Simulation summary

[HSE03] SrCaAsI (Pmm2), (001)-plane biaxial strain: +0.5%: calculated direct band gap = 1.538 eV
[GGA-PBEsol] Fe3NiN (Pm-3m), uniaxially strained by +1.5% along [110]: mass per unit volume = 7.648 g/cc, mean nearest-neighbour distance = 2.017 Å, minimum first-shell distance around Ni = 2.617 Å, longest Ni–neighbour distance in the first coordination sphere = 2.677 Å, average lateral strain = -0.497 %
[GGA-PBEsol] PdPt2 (P-3m1): lowest q = 0 optical phonon frequency ν_opt (minus sign if imaginary) = 72.36 1/cm
[GGA-PBE] V2O5, sheet, +3% uniaxial strain along a shortest lattice vector, other dimensions held: conduction band minimum below the vacuum level = 6.66 eV